Compound  Case  Functional  Remark  Result
alpha-quartz silica  C_Si–Ge_Si pair, charge +1, spin 1/2, about C1 symmetry, nucleus: Si with 4 O at 1.60 to 1.66 Å, 1.66 Å from the atom with the most spin  HSE06  the isotropic part lacks core polarization  isotropic ²⁹Si hyperfine coupling a 39.0 MHz; axial ²⁹Si hyperfine coupling b (A∥ = a + 2b) -0.94 MHz
amorphous InGaZnO4  Zn atom (bonded to 4 O; 3.87 Å from the defect) at an O vacancy holding one H (charge -1; as H on metal; the missing O was bonded to 1 In and 2 Ga; nearest metals Ga at 1.5 Å, Zn at 1.6 Å, Zn at 2.3 Å, Ga at 2.5 Å and Ga at 3.0 Å)  r²SCAN  not checked against measurements; a learned potential made the glass; metals trap two of the electrons, and in HSE06 such forms are almost never as stable as charge +1; without the cell's charged background, about 0.2 eV higher per unit of positive charge; with the core hole its sign may differ  initial-state Zn 1s binding-energy shift (relative to its element's mean in the defect-free film) 0.14 eV; initial-state Zn 1s binding-energy shift (relative to the same atom without the defect) 0.05 eV